r²SCAN with a full core hole gives an O atom (neighbours Ga at 1.80 Å (which has 4 O), Ga at 1.94 Å (4 O), Zn at 1.97 Å (5 O)) in amorphous In-Ga-Zn oxide (In:Ga:Zn = 1:4:1) (defect-free, quenched sample 2, 1 eV broadening, energy scale calibrated to ZnO's measured peak) (remark: such values missed their lab check; a learned potential made the glass) an oxygen K-edge XAS onset (0.25 Mb cross-section threshold) of 532.40 eV, a center of gravity of the O K-edge absorption from 528 to 548 eV of 539.04 eV, a 1st peak energy in O K-XANES (of 4 peaks) of 534.4 eV, an absorption peak position E_peak at the O K edge (peak 2 of 4) of 536.7 eV, an energy position of peak 3 of 4 in the O K-edge absorption spectrum of 539.3 eV and a position of the 4th of 4 absorption peaks at the O K edge of 546.7 eV.
r²SCAN with half a core hole predicts that an O atom (neighbours Ga at 1.86 Å (which has 4 O), In at 2.09 Å (5 O), In at 2.22 Å (5 O); 2.57 Å from the defect) at an O vacancy (charge 0; the missing O was bonded to 3 In and 1 Ga; nearest metals Ga at 1.6 Å, In at 2.0 Å, In at 2.3 Å, In at 2.7 Å and Ga at 3.4 Å) in amorphous In-Ga oxide (In:Ga = 3:1) (1 eV broadening, energy scale calibrated to ZnO's measured peak) (remark: such values missed their lab check; a learned potential made the glass; it may ionize in a larger cell) has an oxygen K-edge XAS onset (0.25 Mb cross-section threshold) of 531.10 eV, a center of gravity of the O K-edge absorption from 528 to 548 eV of 538.09 eV, a 1st peak energy in O K-XANES (of 3 peaks) of 534.3 eV, an absorption peak position E_peak at the O K edge (peak 2 of 3) of 537.4 eV and an energy position of peak 3 of 3 in the O K-edge absorption spectrum of 540.1 eV.
r²SCAN with half a core hole predicts that the mean spectrum of 8 random O atoms in amorphous In-Zn mixed oxide with a molar In-to-Zn ratio of 2:1 (pristine structure from quench run 3, 1 eV line broadening, absolute energy scale set by the measured peak of ZnO) (remark: such values missed their lab check; a learned potential made the glass) has an oxygen K-edge XAS onset (0.25 Mb cross-section threshold) of 531.42 eV, a center of gravity of the O K-edge absorption from 528 to 548 eV of 538.53 eV, a 1st peak energy in O K-XANES (of 3 peaks) of 533.5 eV, an absorption peak position E_peak at the O K edge (peak 2 of 3) of 536.4 eV and an energy position of peak 3 of 3 in the O K-edge absorption spectrum of 540.1 eV.
r²SCAN with half a core hole gives an O atom (neighbours Zn at 1.93 Å (which has 4 O), Zn at 1.94 Å (4 O), Zn at 1.96 Å (4 O), Zn at 2.05 Å (5 O); 2.56 Å from the defect) at an O vacancy (charge 0; the missing O was bonded to 1 Ga and 3 Zn; nearest metals Ga at 1.4 Å, Zn at 1.6 Å, Zn at 2.2 Å, Zn at 2.3 Å and Zn at 3.2 Å) in amorphous Ga-Zn oxide (Ga:Zn = 1:2) (1 eV broadening, energy scale calibrated to ZnO's measured peak) (remark: such values missed their lab check; a learned potential made the glass) an oxygen K-edge XAS onset (0.25 Mb cross-section threshold) of 531.96 eV, a center of gravity of the O K-edge absorption from 528 to 548 eV of 539.05 eV, a 1st peak energy in O K-XANES (of 2 peaks) of 535.5 eV and an absorption peak position E_peak at the O K edge (peak 2 of 2) of 544.2 eV.
LAK with a full core hole on r²SCAN geometries gives an O atom (neighbours Ga at 1.86 Å (which has 4 O), In at 2.17 Å (5 O), In at 2.22 Å (7 O), In at 2.41 Å (7 O)) in amorphous In-Ga mixed oxide with a molar In-to-Ga ratio of 2:1 (pristine structure from quench run 4, 1 eV line broadening, absolute energy scale set by the measured peak of ZnO) (remark: such values missed their lab check; a learned potential made the glass) an oxygen K-edge XAS onset (0.25 Mb cross-section threshold) of 532.06 eV, a center of gravity of the O K-edge absorption from 528 to 548 eV of 538.38 eV, a 1st peak energy in O K-XANES (of 2 peaks) of 533.5 eV and an absorption peak position E_peak at the O K edge (peak 2 of 2) of 538.5 eV.
r²SCAN with a full core hole gives an O atom (neighbours Ga at 1.83 Å (which has 4 O), Ga at 1.87 Å (4 O), Ga at 1.91 Å (5 O); 3.2 Å from the defect) at an O vacancy (charge +2; the missing O was bonded to 3 Ga; nearest metals Ga at 1.8 Å, Ga at 2.1 Å, Ga at 2.4 Å, Ga at 2.8 Å and Ga at 3.3 Å) in amorphous Ga2O3 (a-Ga2O3) (1 eV broadening, energies calibrated against the measured ZnO peak) (remark: such values missed their lab check; a learned potential made the glass; the structure isn't a minimum in HSE06; includes a lasting rearrangement of the glass) an oxygen K-edge XAS onset (0.25 Mb cross-section threshold) of 533.13 eV, a center of gravity of the O K-edge absorption from 528 to 548 eV of 539.01 eV, a 1st peak energy in O K-XANES (of 2 peaks) of 534.8 eV and an absorption peak position E_peak at the O K edge (peak 2 of 2) of 539.3 eV.
LAK with a full core hole on r²SCAN geometries predicts that an O atom (neighbours Zn at 2.13 Å (which has 4 O), In at 2.16 Å (5 O), In at 2.16 Å (4 O), In at 2.28 Å (5 O); 2.83 Å from the defect) at an O vacancy (charge +2; the missing O was bonded to 3 In; nearest metals In at 2.2 Å, In at 2.3 Å, In at 2.4 Å, Zn at 2.8 Å and Ga at 3.4 Å) in a-InGaZnO4 obtained at a quenching rate of 3 K ps⁻¹ (1 eV broadening, energies calibrated against the measured ZnO peak) (remark: such values missed their lab check; a learned potential made the glass; includes a lasting rearrangement of the glass) has an oxygen K-edge XAS onset (0.25 Mb cross-section threshold) of 531.60 eV, a center of gravity of the O K-edge absorption from 528 to 548 eV of 537.95 eV, a 1st peak energy in O K-XANES (of 2 peaks) of 532.9 eV and an absorption peak position E_peak at the O K edge (peak 2 of 2) of 536.1 eV.
r²SCAN with half a core hole predicts that an O atom (neighbours Ga at 1.84 Å (which has 5 O), Ga at 1.92 Å (5 O), In at 2.07 Å (5 O)) in amorphous In-Ga mixed oxide with a molar In-to-Ga ratio of 1:5 (pristine structure from quench run 1, 1 eV line broadening, absolute energy scale set by the measured peak of ZnO) (remark: such values missed their lab check; a learned potential made the glass) has an oxygen K-edge XAS onset (0.25 Mb cross-section threshold) of 531.72 eV, a center of gravity of the O K-edge absorption from 528 to 548 eV of 539.36 eV, a 1st peak energy in O K-XANES (of 3 peaks) of 534.8 eV, an absorption peak position E_peak at the O K edge (peak 2 of 3) of 539.2 eV and an energy position of peak 3 of 3 in the O K-edge absorption spectrum of 542.4 eV.
r²SCAN with half a core hole gives an O atom (neighbours In at 2.05 Å (which has 4 O), In at 2.15 Å (5 O), In at 2.25 Å (5 O), In at 2.38 Å (6 O); 2.63 Å from the defect) at an O vacancy (charge +2; the missing O was bonded to 2 In and 2 Zn; nearest metals Zn at 2.3 Å, In at 2.4 Å, In at 2.4 Å, Zn at 2.7 Å and In at 3.8 Å) in amorphous In-Zn mixed oxide with a molar In-to-Zn ratio of 5:1 (1 eV broadening, energies calibrated against the measured ZnO peak) (remark: such values missed their lab check; a learned potential made the glass) an oxygen K-edge XAS onset (0.25 Mb cross-section threshold) of 530.93 eV, a center of gravity of the O K-edge absorption from 528 to 548 eV of 538.23 eV, a 1st peak energy in O K-XANES (of 3 peaks) of 533.2 eV, an absorption peak position E_peak at the O K edge (peak 2 of 3) of 537.9 eV and an energy position of peak 3 of 3 in the O K-edge absorption spectrum of 541.5 eV.
r²SCAN with half a core hole predicts that an O atom (neighbours Zn at 1.96 Å (which has 4 O), In at 2.07 Å (5 O), In at 2.16 Å (5 O), In at 2.37 Å (6 O)) in amorphous In-Ga-Zn oxide (In:Ga:Zn = 2:1:3) (defect-free, quenched sample 6, 1 eV broadening, energy scale calibrated to ZnO's measured peak) (remark: such values missed their lab check; a learned potential made the glass) has an oxygen K-edge XAS onset (0.25 Mb cross-section threshold) of 531.20 eV, a center of gravity of the O K-edge absorption from 528 to 548 eV of 538.56 eV, a 1st peak energy in O K-XANES (of 3 peaks) of 532.7 eV, an absorption peak position E_peak at the O K edge (peak 2 of 3) of 534.8 eV and an energy position of peak 3 of 3 in the O K-edge absorption spectrum of 538.1 eV.
LAK with a full core hole on r²SCAN geometries gives an O atom (neighbours Ga at 1.86 Å (which has 4 O), In at 2.10 Å (5 O), In at 2.13 Å (6 O)) in amorphous mixed oxide of indium, gallium and zinc in the atomic proportions 2:2:1 (pristine structure from quench run 5, 1 eV line broadening, absolute energy scale set by the measured peak of ZnO) (remark: such values missed their lab check; a learned potential made the glass) an oxygen K-edge XAS onset (0.25 Mb cross-section threshold) of 531.68 eV, a center of gravity of the O K-edge absorption from 528 to 548 eV of 538.70 eV, a 1st peak energy in O K-XANES (of 4 peaks) of 533.5 eV, an absorption peak position E_peak at the O K edge (peak 2 of 4) of 534.8 eV, an energy position of peak 3 of 4 in the O K-edge absorption spectrum of 538.0 eV and a position of the 4th of 4 absorption peaks at the O K edge of 544.8 eV.
r²SCAN with a full core hole gives the O atom (of those within 4 Å) whose 1s level changes most at an O vacancy (charge +2) in amorphous Ga-Zn mixed oxide with a molar Ga-to-Zn ratio of 5:1 (remark: such values missed their lab check; a learned potential made the glass; some sites include a lasting rearrangement of the glass) a site-averaged O K-edge XANES onset energy (35 sites, 0.25 Mb cross-section criterion, 1 eV broadening, energy scale aligned with the measured ZnO peak) of 532.65 eV, a lower end of the range of oxygen K-edge onsets across 35 sites (defined at 0.25 Mb, 1 eV spectral broadening, energy axis calibrated with the measured ZnO peak) of 531.38 eV, a highest O K-edge XAS onset energy among 35 sites (at a cross section of 0.25 Mb, broadened by 1 eV, aligned to the experimental ZnO peak) of 533.57 eV, a SD (1σ) of the O K-edge XANES onset energy over 35 sites of 0.44 eV, a ⟨E_onset⟩ of O K-edge XAS over the 6 sites bound to 2 Ga and 1 Zn (σ = 0.25 Mb, 1 eV smearing, energy scale set by the measured ZnO peak) of 532.57 eV and a mean O K-edge absorption onset over the 20 sites bonded to 3 Ga (cross-section threshold 0.25 Mb, 1 eV broadening, calibrated to the measured ZnO peak) of 532.76 eV.
r²SCAN with half a core hole predicts that an O atom (neighbours Ga at 1.86 Å (which has 4 O), In at 2.09 Å (4 O), In at 2.10 Å (6 O)) in amorphous mixed oxide of indium, gallium and zinc in the atomic proportions 2:1:2 (pristine structure from quench run 7, 1 eV line broadening, absolute energy scale set by the measured peak of ZnO) (remark: such values missed their lab check; a learned potential made the glass) has an oxygen K-edge XAS onset (0.25 Mb cross-section threshold) of 531.89 eV, a center of gravity of the O K-edge absorption from 528 to 548 eV of 538.48 eV, a 1st peak energy in O K-XANES (of 2 peaks) of 533.7 eV and an absorption peak position E_peak at the O K edge (peak 2 of 2) of 536.0 eV.
r²SCAN with half a core hole predicts that an O atom (of a hydroxyl; neighbours Zn at 1.92 Å (which has 4 O), Zn at 2.08 Å (5 O), Zn at 2.09 Å (4 O); H at 1.003 Å; 1.0 Å from the defect) at interstitial H (charge +1; as a hydroxyl; nearest metals Zn at 2.5 Å, Zn at 2.6 Å, Zn at 2.6 Å, Zn at 2.7 Å and Zn at 2.7 Å) in amorphous Ga-Zn mixed oxide with a molar Ga-to-Zn ratio of 1:5 (1 eV broadening, energies calibrated against the measured ZnO peak) (remark: such values missed their lab check; a learned potential made the glass; includes a lasting rearrangement of the glass) has an oxygen K-edge XAS onset (0.25 Mb cross-section threshold) of 533.35 eV, a center of gravity of the O K-edge absorption from 528 to 548 eV of 540.51 eV, a 1st peak energy in O K-XANES (of 3 peaks) of 535.6 eV, an absorption peak position E_peak at the O K edge (peak 2 of 3) of 540.4 eV and an energy position of peak 3 of 3 in the O K-edge absorption spectrum of 545.5 eV.
r²SCAN with half a core hole predicts that an O atom (neighbours Zn at 2.01 Å (which has 3 O), In at 2.12 Å (5 O), In at 2.15 Å (6 O), In at 2.30 Å (6 O); 2.71 Å from the defect) at an O vacancy (charge 0; the missing O was bonded to 2 In, 1 Ga and 1 Zn; nearest metals Zn at 1.6 Å, Ga at 1.7 Å, In at 2.4 Å, In at 2.6 Å and In at 3.5 Å) in amorphous mixed oxide of indium, gallium and zinc in the atomic proportions 2:3:1 (1 eV broadening, energies calibrated against the measured ZnO peak) (remark: such values missed their lab check; a learned potential made the glass) has an oxygen K-edge XAS onset (0.25 Mb cross-section threshold) of 531.39 eV, a center of gravity of the O K-edge absorption from 528 to 548 eV of 538.36 eV, a 1st peak energy in O K-XANES (of 3 peaks) of 533.5 eV, an absorption peak position E_peak at the O K edge (peak 2 of 3) of 538.6 eV and an energy position of peak 3 of 3 in the O K-edge absorption spectrum of 544.7 eV.
r²SCAN with a full core hole predicts that an O atom (neighbours Zn at 2.01 Å (which has 5 O), Zn at 2.07 Å (4 O), In at 2.11 Å (5 O), Zn at 2.13 Å (5 O)) in amorphous mixed oxide of indium, gallium and zinc in the atomic proportions 3:1:1 (pristine structure from quench run 8, 1 eV line broadening, absolute energy scale set by the measured peak of ZnO) (remark: such values missed their lab check; a learned potential made the glass) has an oxygen K-edge XAS onset (0.25 Mb cross-section threshold) of 531.66 eV, a center of gravity of the O K-edge absorption from 528 to 548 eV of 538.59 eV, a 1st peak energy in O K-XANES (of 4 peaks) of 534.0 eV, an absorption peak position E_peak at the O K edge (peak 2 of 4) of 537.9 eV, an energy position of peak 3 of 4 in the O K-edge absorption spectrum of 544.3 eV and a position of the 4th of 4 absorption peaks at the O K edge of 546.4 eV.